DFT results

With PBEsol ΔSCF on r2SCAN geometries, we obtain for F on O's site next to Si on La's site in hexagonal La2O3 [P-3m1] (charge +2, on the O site with 6 La at 2.73 Å, atom: F with 5 La at 2.55 to 2.87 Å and 6 O at 2.94 to 3.23 Å, part of the defect) (remark: such values missed their lab check, which had only other elements) a F 1s core-level binding energy shift relative to substitutional F on the O site in charge state +1 of -0.22 eV.
Calculations on an F atom (in F3S, which has no bond to the surface; bonded to S; one of 3 alike) of reacted SF4 (split into F3S (with no bond to the surface) and F (on Hf)) on fluorinated monoclinic HfO2(-111), with 18.3 F per nm² (coverage 0.76 per nm²) with r2SCAN ΔSCF on r2SCAN+rVV10 geometries (remark: not checked against measurements; the surface is metastable, as it has a lower form; other products may be lower) yield a F 1s core-level shift vs. the mean of the 4 F atoms bonded to S in gas-phase SF₄ of 1.98 eV, a F 1s initial-state CLS relative to the F bonded to S in the free SF₄ molecule, mean of 4 such atoms of 3.11 eV and a final-state relaxation contribution to the F 1s core-level binding-energy shift vs. gaseous SF₄ (F bonded to S, mean over 4 such atoms) of -1.13 eV.
Calculations on an F atom (bonded to Si of the surface; F-surface Si 1.64 Å) of reacted F2 (split into 2 × F (on Si)) on Si(111), with one Cl on each top Si atom (coverage 0.87 per nm²) with r2SCAN ΔSCF on r2SCAN+rVV10 geometries (remark: not checked against measurements; other products may be lower) yield a chemical shift ΔE_b of the fluorine 1s binding energy relative to fluorine bonded to fluorine in F₂ vapour of -5.15 eV, a F 1s core-level shift in the initial-state approximation (referenced to F bonded to F in gas-phase F₂) of -1.47 eV and a F 1s binding-energy shift due to final-state effects (relative to F bonded to F in F₂ gas) of -3.68 eV.